Calculated properties

When amorphous silicon phosphorus titanium boron oxide (Si0.54P0.28Ti0.11B0.07O2.105) is calculated with r²SCAN+rVV10 (remark: a learned potential made the glass), the density ρ is 2.325 g/cc, the Young's modulus (Y) is 52.8 GPa, the average cation coordination number is 4.07, the avg. bond length is 1.621 Å and the formation energy per atom is -2.74 eV per atom.

We ran r²SCAN+rVV10 on amorphous bismuth zirconium hafnium tellurium oxide (Bi0.25Zr0.25Hf0.06Te0.44O1.875) (remark: a learned potential made the glass) and found that its density ρ is 6.128 g/cc, its Young's modulus (Y) is 49.3 GPa, its average cation coordination number is 4.99, its avg. bond length is 2.111 Å and its formation energy per atom is -1.97 eV per atom.

When amorphous indium tin zirconium zinc oxide (In0.67Sn0.17Zr0.1Zn0.06O1.605) is calculated with r²SCAN+rVV10 (remark: a learned potential made the glass), the density ρ is 6.634 g/cc, the Young's modulus (Y) is 112 GPa, the average cation coordination number is 5.71, the avg. bond length is 2.135 Å and the formation energy per atom is -1.97 eV per atom.

When amorphous Ti-Si-W (26 at.% Si and 6 at.% W, balance Ti) is calculated with r²SCAN (remark: a learned potential made the glass), the density ρ is 5.273 g/cc, the average CN is 12.1, the avg. bond length is 2.840 Å and the formation energy per atom is -0.348 eV per atom.

When amorphous Fe60Si20Ta20 is calculated with r²SCAN (remark: a learned potential made the glass), the density ρ is 9.619 g/cc, the average CN is 12.5, the avg. bond length is 2.646 Å and the formation energy per atom is -0.0681 eV per atom.

We ran r²SCAN+rVV10 on amorphous zinc indium tin gallium oxide (Zn0.59In0.26Sn0.09Ga0.06O1.25) (remark: a learned potential made the glass) and found that its density ρ is 6.120 g/cc, its Young's modulus (Y) is 97.6 GPa, its average cation coordination number is 4.71, its avg. bond length is 2.040 Å and its formation energy per atom is -1.66 eV per atom.

We ran r²SCAN+rVV10 on amorphous aluminum magnesium silicon oxide (Al0.54Mg0.28Si0.18O1.45) (remark: a learned potential made the glass) and found that its density ρ is 2.967 g/cc, its Young's modulus (Y) is 120 GPa, its average cation coordination number is 4.48, its avg. bond length is 1.839 Å and its formation energy per atom is -3.11 eV per atom.

When amorphous Sc12.3Hf11.4La11.4Al7.2O34.6N23.1 is calculated with r²SCAN+rVV10 (remark: a learned potential made the glass), the density ρ is 6.205 g/cc, the Young's modulus (Y) is 125 GPa, the average cation coordination number is 5.56, the avg. bond length is 2.218 Å and the formation energy per atom is -2.81 eV per atom.

When amorphous zirconium titanium lanthanum oxide (Zr0.61Ti0.23La0.16O1.92) is calculated with r²SCAN+rVV10 (remark: a learned potential made the glass), the density ρ is 5.307 g/cc, the Young's modulus (Y) is 123 GPa, the average cation coordination number is 6.42, the avg. bond length is 2.172 Å and the formation energy per atom is -3.62 eV per atom.

When amorphous Al76Nb24 oxide is calculated with r²SCAN+rVV10 (remark: a learned potential made the glass), the density ρ is 3.774 g/cc, the Young's modulus (Y) is 138 GPa, the average cation coordination number is 4.96, the avg. bond length is 1.863 Å and the formation energy per atom is -3.10 eV per atom.

We ran r²SCAN+rVV10 on a-HfO2-La2O3-Ta2O5 (molar ratio 76.5:18.5:4.9) (remark: a learned potential made the glass) and found that its density ρ is 8.230 g/cc, its Young's modulus (Y) is 114 GPa, its average cation coordination number is 6.50, its avg. bond length is 2.224 Å and its formation energy per atom is -3.70 eV per atom.

When amorphous Si28.3Sc10.5O39.2N22 is calculated with a learned potential, the density ρ is 2.929 g/cc, the number density (ρN) is 80.15 atoms/nm³ and the average cation coordination number is 4.419.

We ran r²SCAN+rVV10 on amorphous tin aluminum indium oxide (Sn0.65Al0.3In0.05O1.825) (remark: a learned potential made the glass) and found that its density ρ is 5.856 g/cc, its Young's modulus (Y) is 140 GPa, its average cation coordination number is 5.54, its avg. bond length is 2.012 Å and its formation energy per atom is -2.13 eV per atom.

When amorphous ITO (In:Sn = 51:49) is calculated with r²SCAN+rVV10 (remark: a learned potential made the glass), the density ρ is 6.808 g/cc, the Young's modulus (Y) is 121 GPa, the average cation coordination number is 5.75, the avg. bond length is 2.112 Å and the formation energy per atom is -1.77 eV per atom.

When amorphous Al52Zr41Ta7 oxide is calculated with r²SCAN+rVV10 (remark: a learned potential made the glass), the density ρ is 4.745 g/cc, the Young's modulus (Y) is 144 GPa, the average cation coordination number is 5.49, the avg. bond length is 1.982 Å and the formation energy per atom is -3.39 eV per atom.

When amorphous Sb-S-Te (25 at.% S and 19 at.% Te, balance Sb) is calculated with r²SCAN+rVV10 (remark: a learned potential made the glass), the density ρ is 5.403 g/cc, the Young's modulus (Y) is 25.6 GPa, the average CN is 2.72, the avg. bond length is 2.752 Å and the formation energy per atom is -0.0410 eV per atom.

When amorphous Te-Sb-Ga (13 at.% Sb and 8 at.% Ga, balance Te) is calculated with a learned potential, the density ρ is 5.837 g/cc, the number density (ρN) is 28.76 atoms/nm³ and the mean coordination number (MCN) is 2.84.

When amorphous Al28.8Si12.3O41.2N17.7 is calculated with r²SCAN+rVV10 (remark: a learned potential made the glass), the density ρ is 3.032 g/cc, the Young's modulus (Y) is 163 GPa, the average cation coordination number is 4.27, the avg. bond length is 1.789 Å and the formation energy per atom is -2.51 eV per atom.

We ran r²SCAN+rVV10 on amorphous Si26.6Ca14.3O41.9N17.1 (remark: a learned potential made the glass) and found that its density ρ is 2.816 g/cc, its Young's modulus (Y) is 102 GPa, its average cation coordination number is 4.66, its avg. bond length is 2.001 Å and its formation energy per atom is -2.57 eV per atom.

When amorphous Al55La23Mg22 oxynitride with 7% N is calculated with r²SCAN+rVV10 (remark: a learned potential made the glass), the density ρ is 4.065 g/cc, the Young's modulus (Y) is 118 GPa, the average cation coordination number is 4.95, the avg. bond length is 2.079 Å and the formation energy per atom is -3.15 eV per atom.

We ran r²SCAN+rVV10 on amorphous zinc tin gallium oxide (Zn0.43Sn0.38Ga0.19O1.475) (remark: a learned potential made the glass) and found that its density ρ is 6.045 g/cc, its Young's modulus (Y) is 118 GPa, its average cation coordination number is 5.06, its avg. bond length is 2.015 Å and its formation energy per atom is -1.74 eV per atom.

We ran r²SCAN+rVV10 on amorphous Al57B43 oxynitride with 27% N (remark: a learned potential made the glass) and found that its density ρ is 2.696 g/cc, its Young's modulus (Y) is 133 GPa, its average cation coordination number is 3.84, its avg. bond length is 1.695 Å and its formation energy per atom is -2.39 eV per atom.

When amorphous tantalum hafnium zirconium titanium oxide (Ta0.36Hf0.22Zr0.22Ti0.2O2.18) is calculated with r²SCAN+rVV10 (remark: a learned potential made the glass), the density ρ is 7.009 g/cc, the Young's modulus (Y) is 119 GPa, the average cation coordination number is 5.97, the avg. bond length is 2.035 Å and the formation energy per atom is -3.36 eV per atom.

When amorphous silicon germanium aluminum oxide (Si0.56Ge0.24Al0.2O1.9) is calculated with r²SCAN+rVV10 (remark: a learned potential made the glass), the density ρ is 2.679 g/cc, the Young's modulus (Y) is 57.9 GPa, the average cation coordination number is 4.05, the avg. bond length is 1.678 Å and the formation energy per atom is -2.66 eV per atom.

When amorphous Ti25Ge13Al5Te57 oxide is calculated with r²SCAN+rVV10 (remark: a learned potential made the glass), the density ρ is 4.865 g/cc, the Young's modulus (Y) is 55.0 GPa, the average cation coordination number is 4.31, the avg. bond length is 1.907 Å and the formation energy per atom is -1.81 eV per atom.

We ran r²SCAN+rVV10 on amorphous (Ti0.72Si0.28)O2 (remark: a learned potential made the glass) and found that its density ρ is 3.342 g/cc, its Young's modulus (Y) is 92.5 GPa, its average cation coordination number is 5.00, its avg. bond length is 1.859 Å and its formation energy per atom is -3.17 eV per atom.

When amorphous Ge47In19Se34 is calculated with r²SCAN+rVV10 (remark: a learned potential made the glass), the density ρ is 5.361 g/cc, the Young's modulus (Y) is 47.7 GPa, the average CN is 3.57, the avg. bond length is 2.588 Å and the formation energy per atom is -0.159 eV per atom.

We ran r²SCAN+rVV10 on amorphous bismuth tantalum oxide (Bi0.63Ta0.37O1.87) (remark: a learned potential made the glass) and found that its density ρ is 8.437 g/cc, its Young's modulus (Y) is 64.7 GPa, its average cation coordination number is 5.69, its avg. bond length is 2.191 Å and its formation energy per atom is -2.13 eV per atom.

When amorphous hafnium magnesium aluminum oxide (Hf0.74Mg0.19Al0.07O1.775) is calculated with r²SCAN+rVV10 (remark: a learned potential made the glass), the density ρ is 8.412 g/cc, the Young's modulus (Y) is 156 GPa, the average cation coordination number is 6.01, the avg. bond length is 2.083 Å and the formation energy per atom is -3.59 eV per atom.

When amorphous Si70B30 oxynitride with 19% N is calculated with r²SCAN+rVV10 (remark: a learned potential made the glass), the density ρ is 2.154 g/cc, the Young's modulus (Y) is 65.2 GPa, the average cation coordination number is 3.66, the avg. bond length is 1.586 Å and the formation energy per atom is -2.42 eV per atom.

We ran r²SCAN+rVV10 on amorphous Sn62Ga28Al10 oxide (remark: a learned potential made the glass) and found that its density ρ is 6.059 g/cc, its Young's modulus (Y) is 127 GPa, its average cation coordination number is 5.49, its avg. bond length is 2.006 Å and its formation energy per atom is -1.93 eV per atom.

We ran r²SCAN+rVV10 on amorphous silicon lithium zirconium oxide (Si0.66Li0.19Zr0.15O1.715) (remark: a learned potential made the glass) and found that its density ρ is 2.787 g/cc, its Young's modulus (Y) is 79.6 GPa, its average cation coordination number is 4.19, its avg. bond length is 1.776 Å and its formation energy per atom is -3.01 eV per atom.